Within DFT-r2SCAN, a Ga atom (bonded to 4 O; to 5 O without the defect; 2.60 Å from the defect) at an O vacancy holding one H (charge -1; as H on metal; the missing O was bonded to 1 In, 2 Ga and 1 Zn; nearest metals Zn at 1.6 Å, In at 2.0 Å, Ga at 2.3 Å, In at 3.2 Å and Ga at 3.4 Å) in a-InGaZnO4 (low density, 5.24 g/cc) (remark: such values missed their lab check; a learned potential made the glass; it may ionize in a larger cell; metals trap two of the electrons, and in HSE06 such forms are almost never as stable as charge +1; the sign means little, as η is near 1) is found to have a C_Q (e²qQ/h) of ⁷¹Ga of -20.7 MHz and an EFG tensor asymmetry of 0.90.